adsorbate-free Cu(111), As atom (bonded to 3 Cu of the surface) of reacted AsCl3 (split into As (on Cu) and 3 × Cl (on Cu)), coverage 1.14 per nm² / r2SCAN+rVV10 (remark: other products may be lower) / shortest bond length As-Cu (to the surface) 2.30 Å / longest bond length As-Cu (to the surface) 2.35 Å / height above the adsorbate-free surface's top heavy atom 1.7 Å